Relaxed structures from a DFT study of the etch step (*Si)SiH3 → *SiH + SiH2(g) (SiH2 leaving; once the site has reacted with 2 H2) on Si0.5Ge0.5(100)-(2×1), with one H on each dimer atom

They can include metastable forms, forms that only their symmetry keeps from distorting, and reference structures, such as a clean host or a free molecule. Many lattices were held, and may come from another functional. Learned potentials proposed many of the starting structures, and made any amorphous part.

A slab (28 Ge, 26 H and 27 Si atoms), relaxed in r2SCAN+rVV10 with the first 32 atoms held:
81
Lattice="11.0667 0 0 0 11.0667 0 0 0 25" pbc="T T F"
H 3.598 0.842 6.015
H 9.121 0.841 6.006
H 4.704 1.916 6.021
H 10.257 1.954 6.036
H 0.807 3.582 6.037
H 6.372 3.599 6.017
H 1.93 4.685 6.029
H 7.483 4.721 6.046
H 9.133 6.326 6.044
H 3.584 6.371 6
H 4.724 7.488 6.036
H 10.237 7.505 6.044
H 0.831 9.102 6.049
H 6.342 9.119 6.042
H 1.928 10.234 6.017
H 7.467 10.225 6.018
Ge 2.767 0 6.959
Ge 8.3 0 6.959
Si 0 2.767 6.959
Ge 5.533 2.767 6.959
Ge 2.767 5.533 6.959
Si 8.3 5.533 6.959
Si 0 8.3 6.959
Si 5.533 8.3 6.959
Si 1.383 1.383 8.343
Ge 6.917 1.383 8.343
Si 4.15 4.15 8.343
Ge 9.683 4.15 8.343
Si 1.383 6.917 8.343
Si 6.917 6.917 8.343
Ge 4.15 9.683 8.343
Ge 9.683 9.683 8.343
Si 2.738 2.803 9.677
Si 0.041 5.516 9.703
Ge 5.531 5.536 9.731
Ge 2.757 8.273 9.745
Si 8.263 8.286 9.69
Si 5.543 11.065 9.72
Ge 11.062 0.047 9.763
Ge 8.328 2.744 9.798
Ge 4.145 1.416 11.035
Ge 9.65 6.877 11.025
Si 1.363 4.124 11.104
Si 6.932 4.173 11.08
Si 1.4 9.702 11.051
Ge 6.906 9.668 11.138
Si 9.712 1.399 11.238
Ge 4.162 6.915 11.239
Si 8.252 5.518 12.424
Ge 11.054 8.327 12.364
Si 2.769 11.055 12.355
Ge 5.571 2.82 12.454
Si 0.052 2.769 12.562
Ge 2.694 5.48 12.601
Si 5.544 8.339 12.623
Ge 8.329 11.037 12.622
Si 1.431 1.257 13.808
Si 7.027 6.946 13.841
Si 4.078 9.776 13.832
Ge 9.662 4.213 13.876
Ge 1.28 6.982 13.928
Si 9.79 9.617 13.912
Ge 6.845 1.395 13.964
Ge 4.086 4.014 13.965
H 6.232 6.12 14.787
H 4.877 4.863 14.978
Si 4.979 0.434 15.131
Ge 8.834 7.816 15.141
Ge 2.264 8.871 15.123
Si 0.502 10.584 15.07
Ge 3.196 2.109 15.165
Si 10.531 6.053 15.155
Ge 8.248 2.847 15.315
H 7.383 3.773 16.195
H 9.134 2.006 16.259
H 5.319 0.004 16.519
H 0.166 11.005 16.462
H 2.763 2.464 16.604
H 10.881 5.664 16.553
H 8.393 8.192 16.572
H 2.67 8.533 16.577

A slab (28 Ge, 26 H and 27 Si atoms), relaxed in r2SCAN+rVV10 with the first 32 atoms held:
81
Lattice="11.0667 0 0 0 11.0667 0 0 0 25" pbc="T T F"
H 3.598 0.842 6.015
H 9.121 0.841 6.006
H 4.704 1.916 6.021
H 10.257 1.954 6.036
H 0.807 3.582 6.037
H 6.372 3.599 6.017
H 1.93 4.685 6.029
H 7.483 4.721 6.046
H 9.133 6.326 6.044
H 3.584 6.371 6
H 4.724 7.488 6.036
H 10.237 7.505 6.044
H 0.831 9.102 6.049
H 6.342 9.119 6.042
H 1.928 10.234 6.017
H 7.467 10.225 6.018
Ge 2.767 0 6.959
Ge 8.3 0 6.959
Si 0 2.767 6.959
Ge 5.533 2.767 6.959
Ge 2.767 5.533 6.959
Si 8.3 5.533 6.959
Si 0 8.3 6.959
Si 5.533 8.3 6.959
Si 1.383 1.383 8.343
Ge 6.917 1.383 8.343
Si 4.15 4.15 8.343
Ge 9.683 4.15 8.343
Si 1.383 6.917 8.343
Si 6.917 6.917 8.343
Ge 4.15 9.683 8.343
Ge 9.683 9.683 8.343
Si 2.738 2.802 9.676
Si 0.039 5.516 9.705
Ge 5.531 5.536 9.731
Ge 2.758 8.274 9.744
Si 8.262 8.285 9.69
Si 5.543 11.064 9.717
Ge 11.062 0.048 9.762
Ge 8.328 2.744 9.797
Ge 4.143 1.412 11.031
Ge 9.642 6.872 11.027
Si 1.399 9.701 11.049
Si 1.364 4.123 11.103
Si 6.929 4.17 11.079
Ge 6.906 9.669 11.134
Si 9.713 1.401 11.237
Ge 4.163 6.917 11.238
Ge 5.566 2.816 12.449
Si 8.245 5.512 12.429
Ge 11.052 8.325 12.357
Si 2.767 11.054 12.353
Si 0.054 2.771 12.561
Ge 2.695 5.48 12.598
Si 5.546 8.341 12.62
Ge 8.329 11.037 12.618
Si 1.435 1.26 13.808
Si 7.026 6.95 13.843
Si 4.079 9.776 13.829
Ge 9.665 4.212 13.877
Ge 1.28 6.983 13.921
Si 9.794 9.619 13.906
Ge 6.845 1.395 13.96
Ge 4.091 4.016 13.961
H 6.226 6.14 14.8
H 4.895 4.864 14.964
Si 4.981 0.434 15.128
Ge 8.837 7.821 15.137
Ge 2.266 8.87 15.116
Si 0.506 10.585 15.066
Ge 3.202 2.113 15.163
Si 10.532 6.056 15.152
Ge 8.27 2.823 15.312
H 9.172 1.951 16.213
H 7.43 3.73 16.236
H 5.319 0.005 16.516
H 10.885 5.671 16.549
H 0.167 11 16.458
H 2.768 2.468 16.602
H 8.399 8.199 16.568
H 2.671 8.529 16.569

A slab (28 Ge, 28 H and 28 Si atoms), relaxed in r2SCAN+rVV10 with the first 32 atoms held:
84
Lattice="11.0667 0 0 0 11.0667 0 0 0 25" pbc="T T F"
H 3.598 0.842 6.015
H 9.121 0.841 6.005
H 4.704 1.916 6.021
H 10.257 1.954 6.036
H 0.807 3.582 6.037
H 6.372 3.599 6.016
H 1.93 4.685 6.029
H 7.483 4.721 6.046
H 9.133 6.326 6.044
H 3.584 6.371 6
H 4.724 7.489 6.036
H 10.237 7.505 6.044
H 0.831 9.102 6.049
H 6.342 9.119 6.042
H 1.928 10.234 6.016
H 7.467 10.225 6.018
Ge 2.767 0 6.959
Ge 8.3 0 6.959
Si 0 2.767 6.959
Ge 5.533 2.767 6.959
Ge 2.767 5.533 6.959
Si 8.3 5.533 6.959
Si 0 8.3 6.959
Si 5.533 8.3 6.959
Si 1.383 1.383 8.343
Ge 6.917 1.383 8.343
Si 4.15 4.15 8.343
Ge 9.683 4.15 8.343
Si 1.383 6.917 8.343
Si 6.917 6.917 8.343
Ge 4.15 9.683 8.343
Ge 9.683 9.683 8.343
Si 2.732 2.807 9.674
Si 0.022 5.525 9.726
Ge 5.534 5.536 9.731
Ge 2.763 8.273 9.743
Si 8.266 8.279 9.693
Si 5.548 11.054 9.696
Ge 11.063 0.049 9.762
Ge 8.336 2.749 9.796
Ge 4.126 1.372 10.989
Si 1.394 9.693 11.047
Si 1.375 4.141 11.115
Si 6.928 4.164 11.08
Ge 9.597 6.858 11.08
Ge 6.918 9.682 11.114
Si 9.724 1.41 11.237
Ge 4.184 6.933 11.239
Ge 5.576 2.738 12.372
Ge 11.06 8.312 12.362
Si 2.757 11.053 12.352
Si 8.171 5.498 12.515
Si 0.057 2.79 12.565
Ge 2.733 5.496 12.608
Si 5.565 8.376 12.61
Ge 8.344 11.034 12.603
Si 1.456 1.295 13.809
Si 4.079 9.787 13.826
Ge 6.854 1.379 13.939
Ge 4.164 3.975 13.875
Ge 9.657 4.209 13.902
Ge 1.301 6.986 13.935
Si 6.965 6.996 13.932
Si 9.825 9.644 13.893
H 5.204 4.712 14.747
Si 4.997 0.435 15.123
Ge 8.879 7.848 15.122
Ge 2.264 8.894 15.124
Si 0.521 10.62 15.063
Ge 3.246 2.138 15.155
Si 10.545 6.059 15.154
Ge 8.298 2.767 15.316
H 4.172 6.58 15.599
Si 5.627 6.738 15.848
H 9.22 1.836 16.134
H 7.489 3.618 16.315
H 5.343 0.011 16.51
H 5.803 8.07 16.5
H 0.17 11.025 16.456
H 2.816 2.528 16.585
H 10.891 5.683 16.556
H 8.482 8.221 16.568
H 2.659 8.579 16.584
H 6.104 5.697 16.793

A slab (28 Ge, 28 H and 28 Si atoms), relaxed in r2SCAN+rVV10 with the first 32 atoms held:
84
Lattice="11.0667 0 0 0 11.0667 0 0 0 25" pbc="T T F"
H 3.598 0.842 6.015
H 9.121 0.841 6.005
H 4.704 1.916 6.021
H 10.257 1.954 6.036
H 0.807 3.582 6.037
H 6.372 3.599 6.016
H 1.93 4.685 6.029
H 7.483 4.721 6.046
H 9.133 6.326 6.044
H 3.584 6.371 6
H 4.724 7.489 6.036
H 10.237 7.505 6.044
H 0.831 9.102 6.049
H 6.342 9.119 6.042
H 1.928 10.234 6.016
H 7.467 10.225 6.018
Ge 2.767 0 6.959
Ge 8.3 0 6.959
Si 0 2.767 6.959
Ge 5.533 2.767 6.959
Ge 2.767 5.533 6.959
Si 8.3 5.533 6.959
Si 0 8.3 6.959
Si 5.533 8.3 6.959
Si 1.383 1.383 8.343
Ge 6.917 1.383 8.343
Si 4.15 4.15 8.343
Ge 9.683 4.15 8.343
Si 1.383 6.917 8.343
Si 6.917 6.917 8.343
Ge 4.15 9.683 8.343
Ge 9.683 9.683 8.343
Si 2.735 2.805 9.677
Si 0.028 5.521 9.72
Ge 5.541 5.527 9.726
Ge 2.761 8.273 9.741
Si 8.267 8.28 9.69
Si 5.544 11.059 9.7
Ge 11.064 0.047 9.764
Ge 8.333 2.749 9.801
Ge 4.132 1.383 11.006
Si 1.371 4.135 11.114
Si 6.932 4.171 11.092
Ge 9.615 6.866 11.064
Si 1.403 9.698 11.051
Ge 6.915 9.679 11.112
Si 9.719 1.403 11.239
Ge 4.176 6.911 11.224
Ge 5.574 2.76 12.399
Ge 0.002 8.312 12.36
Si 2.767 11.049 12.363
Si 8.194 5.521 12.501
Si 0.054 2.781 12.564
Ge 2.73 5.481 12.608
Si 5.527 8.377 12.59
Ge 8.334 11.031 12.613
Si 1.445 1.281 13.807
Ge 4.14 3.972 13.908
Ge 9.657 4.21 13.89
Ge 1.312 6.984 13.93
Si 7.032 7.116 13.918
Si 9.822 9.633 13.892
Si 4.082 9.778 13.853
Ge 6.848 1.382 13.952
H 5.069 4.728 14.866
H 6.263 6.102 14.899
Si 4.991 0.432 15.141
Ge 2.254 8.893 15.132
Si 0.508 10.615 15.064
Ge 3.224 2.12 15.157
Si 10.576 6.035 15.153
Ge 8.937 7.839 15.176
Ge 8.259 2.816 15.316
H 4.305 6.631 15.685
Si 5.599 7.367 15.924
H 9.147 1.944 16.229
H 7.406 3.729 16.223
H 5.337 0.019 16.53
H 0.148 11.025 16.453
H 2.792 2.51 16.587
H 10.923 5.655 16.553
H 8.521 8.231 16.608
H 2.643 8.574 16.595
H 6.195 6.512 17.016
